DFT results

With r²SCAN, we obtain for Sc2Pt2GeSi3 in Cm, no. 8 a real permittivity ε′ at 633 nm of 6.7 and an imaginary part of the dielectric function at 633 nm of 23. Calculations on Mn2Au6Ga in P42/mnm, no. 136 with r²SCAN yield a Ga 4p PDOS per atom integrated over occupied states of 2.7 and an E_F-referenced center of mass of the occupied Ga 4p partial DOS of -4.39 eV. Calculations on Y3ZnTe2 in Immm, no. 71 with r²SCAN+rVV10 (remark: metallic, and in good metals electrons carry most of the heat) yield a bulk-to-shear modulus ratio of 1.84, a speed of longitudinal sound waves of 4.31 km s⁻¹, a transverse speed of sound of 2.42 km s⁻¹, a Debye-averaged speed of sound of 2.69 km s⁻¹, a Θ_D of 265 K and a theoretical minimum κ_L of 0.56 W/(m K). Calculations on Fr3Sb in Fm-3m, no. 225 with r²SCAN+rVV10 shifted to the HSE06 gap yield a 589 nm absorption coefficient due to k-conserving transitions of 25 per μm and a limiting efficiency of a 0.5-micrometre-thick solar cell based on the direct absorption spectrum of 14.1 %. With r²SCAN, we obtain for YNi9In2 in P4/mbm, no. 127 (remark: metallic, and in good metals electrons carry most of the heat) a bulk-to-shear modulus ratio of 2.27, a speed of longitudinal sound waves of 5.33 km s⁻¹, a transverse speed of sound of 2.81 km s⁻¹, a Debye-averaged speed of sound of 3.14 km s⁻¹, a Θ_D of 394 K and a theoretical minimum κ_L of 1.1 W/(m K). With r²SCAN, we obtain for BaMgAl in Pnma, no. 62 a worst-axis ρ_0λ of 25.3 ×10⁻¹⁶ Ω m². With r²SCAN shifted to the HSE06 gap, we obtain for Ba3SeO6 in R-3, no. 148 a long-wavelength refractive index of 1.93, an electronic part of the relative permittivity (ε_el) of 3.72, an index of refraction at 589 nm of 1.96, an optical birefringence (λ → ∞) of 0.012, a birefringence value (Δn) at λ = 589 nm of 0.013 and an Abbe number V_d of 43. Calculations on C4H8MgN2O8S in P-1 with r²SCAN+rVV10 shifted to the HSE06 gap yield a long-wavelength refractive index of 1.66, an electronic part of the relative permittivity (ε_el) of 2.76, an index of refraction at 589 nm of 1.69, an optical birefringence (λ → ∞) of 0.240, a birefringence value (Δn) at λ = 589 nm of 0.275 and an Abbe number V_d of 28. With r²SCAN, we obtain for CoRuP in P4/nmm, no. 129 a magnitude of e²qQ/h at the Ru site of 124 MHz, a position of the highest-frequency peak in the ruthenium NQR spectrum of 37.1 MHz, an EFG tensor eigenvalue V_zz for P of -2.81 ×10²¹ V/m² and an EFG asymmetry parameter η at the P site of 0.00. With r²SCAN + spin-orbit coupling, we obtain for K2Zn3S4 in Ibam, no. 72 a valence-band spin splitting of 0.00 meV, a k-linear spin-splitting coefficient of the valence band of 0.00 eV Å, a conduction-band spin splitting of 0.00 meV and a linear spin-splitting coefficient of the conduction band of 0.00 eV Å. Calculations on Ni5Pt2Cu in I4/mmm, no. 139 with r²SCAN yield a ΔE_f of 0.0 eV/atom. Calculations on ZnBeSe2 in R3m, no. 160 with HSE yield a calculated band-gap energy of 3.4 eV. Calculations on CaCdMnF6 in P42nm, no. 102 with r²SCAN+U yield a Cd 4d PDOS per atom integrated over occupied states of 10, an occupied Cd 4d band center relative to the valence band maximum of -6.95 eV, a Mn 3d PDOS per atom integrated over occupied states of 5.1, an occupied Mn 3d band center relative to the valence band maximum of -1.65 eV, a F 2p PDOS per atom integrated over occupied states of 5.8 and an occupied F 2p band center relative to the valence band maximum of -4.03 eV. Calculations on Sr2Ca in Cmcm, no. 63 with r²SCAN yield a Ca magnetic moment of 0.05 μB. With r²SCAN, we obtain for YRuGe in Pnma a Ru–Ge nearest-neighbor distance of 2.52 angstrom and an Y–Ru nearest-neighbor distance of 2.93 angstrom. With r²SCAN, we obtain for CoAl2 in Fd-3m, no. 227 a ΔE_f of -0.4 eV/atom.